| crystal | space group | theory | result |
|---|---|---|---|
| Pd3AuSb6Te2 | R-3 | r2SCAN meta-GGA | B0 88 GPa |
| Sc4Si2C | C2/m | r2SCAN meta-GGA | B0 102 GPa |
| V3O4F2 | C2/m | r²SCAN+U | average V Bader charge 2.08 e; average O Bader charge -1.17 e; average F Bader charge -0.77 e |
| HoRh3C | Pm-3m | r2SCAN meta-GGA | mean atomic volume 14.2 Å3/atom |